Calculated properties

We ran PBE on a (010) surface slab of NiPdSi2 (about 11 Å thick (on the ordered crystal's own axes)) and found that its density of states within about 0.2 eV of the Fermi level is 0.369 states/eV per atom.